Calculations on tetragonal LiBaOH (P4/nmm, no. 129) with LDA yield a Debye temperature Θ_D from the average sound velocity of 389.3 K.
With PBEsol, we obtain for tetragonal MgCd2HgTe4 (I-42m, no. 121) a Debye temperature Θ_D from the average sound velocity of 155.9 K.
Calculations on orthorhombic Ga5AlN6 (Cmmm, no. 65) with HSE06 yield a Debye temperature Θ_D from the average sound velocity of 787.5 K.
Calculations on Zn2Sn2Se3Te (Cm) with MACE-MPA-0 (machine-learned potential) yield a Debye temperature Θ_D from the average sound velocity of 139.0 K.
Calculations on cubic Sc4P3N (Pm-3m, no. 221) with PBEsol yield a Debye temperature Θ_D from the average sound velocity of 602.0 K.
Calculations on Al2CTe (I-42d) with PBEsol yield a Debye temperature Θ_D from the average sound velocity of 434.8 K.
Calculations on cubic NaMgLaAg (F-43m, no. 216) with PBEsol yield a Debye temperature Θ_D from the average sound velocity of 164.6 K.
With PBEsol, we obtain for Sr5MgO6 (C2/m) a Debye temperature Θ_D from the average sound velocity of 447.9 K.
With PBEsol, we obtain for monoclinic YScAg4 (C2/m, no. 12) a Debye temperature Θ_D from the average sound velocity of 273.7 K.
With PBEsol, we obtain for tetragonal Nb3Ru (P4/mmm, no. 123) a Debye temperature Θ_D from the average sound velocity of 367.0 K.
Calculations on hexagonal Ba2SrCl6 (P-62m, no. 189) with PBEsol yield a Debye temperature Θ_D from the average sound velocity of 236.1 K.
Calculations on monoclinic Zr2NiGe (P21/m, no. 11) with PBEsol yield a Debye temperature Θ_D from the average sound velocity of 368.5 K.
With GFN1-xTB (tight binding), we obtain for orthorhombic Al3BP3As (Pmm2, no. 25) a Debye temperature Θ_D from the average sound velocity of 464.8 K.
With PBEsol, we obtain for Nb2PdSi2 (Immm) a Debye temperature Θ_D from the average sound velocity of 514.1 K.
With PBEsol, we obtain for HfSnO4 (Pmn21) a Debye temperature Θ_D from the average sound velocity of 474.8 K.
With HSE06, we obtain for trigonal MgLaCuP2 (P3m1, no. 156) a Debye temperature Θ_D from the average sound velocity of 386.0 K.